Simulation summary

Task: estimate the SCAN result for a sheet of Ge2SeS (remark: doubtful: it includes the strain energy of another functional's geometry).
Answer: energy of mixing from GeSe and GeS as such sheets 3.200 meV/atom

Q: What does DFT-PBEsol give for a two-dimensional crystal of Ge4Se3S?
A: The energy of mixing from GeSe and GeS as such sheets is 4.204 meV/atom.